Computed values

With MS-B86bl, we obtain for Ag3PtAlGa in Pm, No. 6 (remark: doubtful: it includes the strain energy of another functional's geometry) a mixing energy relative to Ag4AlGa and Pt4AlGa in the Pmc21 structure of -45.74 meV per atom.